| crystal | symmetry | method | result | experiment |
|---|---|---|---|---|
| monoclinic LiSc(CN2)2 | C2/m | HSE06 | ε∞ 3.83; lowest optical phonon frequency at Γ 153 cm⁻¹; highest zone-centre vibrational frequency including the LO shift 2306 cm⁻¹ | - |
| RbTaO3 | Fd-3m | r²SCAN | ε∞ 4.18; lowest optical phonon frequency at Γ 23 cm⁻¹; highest zone-centre vibrational frequency including the LO shift 861 cm⁻¹; mean polar phonon frequency 80 cm⁻¹ | - |
| CrTaO4 | P2/c | PBEsol+U | ε∞ 6.09; lowest optical phonon frequency at Γ 113 cm⁻¹; highest zone-centre vibrational frequency including the LO shift 805 cm⁻¹; Δn(0) 1.23; wavenumber of the lowest infrared-active vibration 186 cm⁻¹ | - |
| Cs2Tl8Al10HfGe9O40 | P1 | HSE06 | ε∞ 2.66; lowest optical phonon frequency at Γ 17 cm⁻¹; highest zone-centre vibrational frequency including the LO shift 978 cm⁻¹ | - |
| MgAl2SiP4 | Pc | r²SCAN | ε∞ 7.53; lowest optical phonon frequency at Γ 99 cm⁻¹; highest zone-centre vibrational frequency including the LO shift 514 cm⁻¹; mean polar phonon frequency 412 cm⁻¹ | - |
| orthorhombic Hf3O3N2 | Cmcm | r²SCANh | ε∞ 4.76; lowest optical phonon frequency at Γ 89 cm⁻¹; highest zone-centre vibrational frequency including the LO shift 793 cm⁻¹ | - |
| orthorhombic LiYMgWN4 | Pna21 | r²SCAN | ε∞ 5.09; lowest optical phonon frequency at Γ 53 cm⁻¹; highest zone-centre vibrational frequency including the LO shift 910 cm⁻¹; mean polar phonon frequency 304 cm⁻¹ | - |
| Au2GaAlS4 | P2/m | r²SCANh | ε∞ 7.16; lowest optical phonon frequency at Γ 38 cm⁻¹; highest zone-centre vibrational frequency including the LO shift 465 cm⁻¹ | - |
| Sn2B3N3F4 | P1 | HSE06 | ε∞ 2.91; lowest optical phonon frequency at Γ 4 cm⁻¹; highest zone-centre vibrational frequency including the LO shift 1491 cm⁻¹ | - |
| triclinic KTlRe2O8 | P1 | r²SCAN | ε∞ 3.02; lowest optical phonon frequency at Γ 26 cm⁻¹; highest zone-centre vibrational frequency including the LO shift 1002 cm⁻¹ | - |
| orthorhombic ZnAl3GeN5 | P2221 | r²SCAN | ε∞ 4.76; lowest optical phonon frequency at Γ 90 cm⁻¹; highest zone-centre vibrational frequency including the LO shift 882 cm⁻¹; mean polar phonon frequency 609 cm⁻¹ | - |
| ScNb3O6 | P6322 | HSE06 | ε∞ 8.74; lowest optical phonon frequency at Γ 85 cm⁻¹; highest zone-centre vibrational frequency including the LO shift 742 cm⁻¹ | - |
| rhombohedral Li2CN2 | R-3 | r²SCAN | ε∞ 2.25; minimum optical vibrational frequency 55 cm⁻¹; highest zone-centre vibrational frequency including the LO shift 2168 cm⁻¹; Pekar factor 1/ε∞ − 1/ε_0 0.190 | - |
| triclinic Ti5WO13 | P-1 | HSE06 | ε∞ 5.69; lowest optical phonon frequency at Γ 38 cm⁻¹; highest zone-centre vibrational frequency including the LO shift 1006 cm⁻¹ | - |
| orthorhombic Ca2CdZnTi4O12 | Pmmn | r²SCANh | ε∞ 5.56; lowest optical phonon frequency at Γ -122 cm⁻¹; highest zone-centre vibrational frequency including the LO shift 831 cm⁻¹ | - |
| BeGaAsTe | Pmn21 | r²SCAN | ε∞ 8.98 | - |
| CaF2 | Pnma | r²SCAN | ε∞ 2.33; lowest optical phonon frequency at Γ 89 cm⁻¹; highest zone-centre vibrational frequency including the LO shift 511 cm⁻¹; wavenumber of the lowest infrared-active vibration 117 cm⁻¹; Δn(0) 0.24 | CaF2 (Fm-3m): electronic permittivity 2.05 |
| rhombohedral BaSr2V2O8 | R-3m | HSE06 | ε∞ 3.48; lowest optical phonon frequency at Γ -102 cm⁻¹; highest zone-centre vibrational frequency including the LO shift 954 cm⁻¹ | - |
| CdGe4Te4Se | P3m1 | r²SCANh | ε∞ 19.75; lowest optical phonon frequency at Γ 22 cm⁻¹; highest zone-centre vibrational frequency including the LO shift 194 cm⁻¹ | - |
| BaTiOF4 | C2/c | r²SCANh | ε∞ 3.02; lowest optical phonon frequency at Γ -278 cm⁻¹; highest zone-centre vibrational frequency including the LO shift 810 cm⁻¹ | - |
| monoclinic La2YTa2SbO12 | C2/c | HSEsol | ε∞ 4.07; lowest optical phonon frequency at Γ 84 cm⁻¹; highest zone-centre vibrational frequency including the LO shift 838 cm⁻¹; Δn(0) 1.31; wavenumber of the lowest infrared-active vibration 111 cm⁻¹ | - |
| rhombohedral LiScTi2O6 | R-3 | PBE0 | ε∞ 3.93; lowest optical phonon frequency at Γ 127 cm⁻¹; highest zone-centre vibrational frequency including the LO shift 810 cm⁻¹ | - |
| Pb3Bi2Te6 | Fddd | r²SCAN | ε∞ 31.86 | - |
| ZrTiTa4O8N4 | P-1 | r²SCANh | ε∞ 6.72; lowest optical phonon frequency at Γ 96 cm⁻¹; highest zone-centre vibrational frequency including the LO shift 855 cm⁻¹ | - |